{"formula": "interstitially incorporated Ga in amorphous Si2N2O", "case": "in the +1 charge state, mean over the most stable site of each cell", "xc": "r2SCAN", "remark": "a learned potential made the glass; the guest binds to a flaw of the glass in some cells", "QB(Ga) [e]": 1.26, "total spin magnetic moment [Bohr magnetons]": 0}